[harmonic transition-state theory on optB88-vdW//rev-vdW-DF2] reaction Ru(cyclo[CH2CHCHCHCHCH])(cymene)* → Ru(cymene)* + cyclo[CH2CHCHCHCHCH]* on Ru(10-11), cymene: p-cymene (remark: the same calculation in rev-vdW-DF2 missed its lab check on barriers; the barrier may be too low, as DFT didn't follow the whole path; the barrier may be far too high, as the path may not begin at the reactant's lowest pose): log10 of the forward rate constant in s⁻¹ (200 °C) = 4.9, log10 of the forward rate constant in s⁻¹ (300 °C) = 6.4, log10 of the forward rate constant in s⁻¹ (400 °C) = 7.5, log10 of the backward rate constant in s⁻¹ (300 °C, per site at unit coverages) = -0.3